Crystal, System, Theory, Remark, Result
4H-SiC(0001) with a monolayer of H (one on each outermost Si atom), "etch step (*C)3SiH + HF(g) → (*C)3SiF + H2(g) (HF replacing H), 0.98 nm² slab model", r2SCAN+rVV10, on the hexagonally stacked one of this polytype's two terraces, final-state length of the newly formed Si–F bond 1.61 Å
"OH-terminated SiO2(101) (α-cristobalite, single silanols, 4.9 OH nm⁻²)", "etch step (*CH2)(*O)2SiF + HF(g) → (*CH2)(*O)SiF2 + *OH (HF breaking the Si-O back bond; CH2 in place of one of the site's O neighbours), 1.63 nm² slab model", r2SCAN+rVV10, -, final-state length of the newly formed Si–F bond 1.59 Å; final-state length of the newly formed O–H bond 0.97 Å
β-Si3N4(0001) with surface densities of 6.0 NH2/nm² and 6.0 NH/nm², "etch step (*N)2(*NH)Si(NH2) + HF(g) + NH3(g) → (*N)2(*NH)SiF + NH3(g) + NH3(g) (HF replacing NH2, with NH3 as the proton's relay), A = 1.50 nm² per surface cell", r2SCAN+rVV10, -, product-state length of the new Si-F bond 1.61 Å
Si0.5Ge0.5(100)-2×1 capped with one F per dimer atom, "etch step F(g) → F (on the site's own Si), with the surface's Ge-Si (the named bond) parted (the first reaction of F• near the Si-Ge dimer bond of (*Ge)2(*GeF)SiF), starting geometry around one Si atom: Si-F bond of 1.59 Å, Si-Ge bonds of 2.38, 2.39 and 2.46 Å, in a cell of 1.22 nm²", r2SCAN+rVV10, one random arrangement of the alloy, product-state length of the new Si-F bond 1.59 Å
"Si(100)-(2×1), with one H on each dimer atom", "etch step (*Ge)(*Si)(*SiH)SiF + HF(g) + H2O(g) → (*Si)(*SiH)SiF2 + *GeH + H2O(g) (HF breaking the Si-Ge back bond, with H2O as the proton's relay; Ge in place of one of the site's Si neighbours), 1.18 nm² cell", r2SCAN+rVV10, -, product-state length of the new Si-F bond 1.60 Å; product-state length of the new Ge-H bond 1.54 Å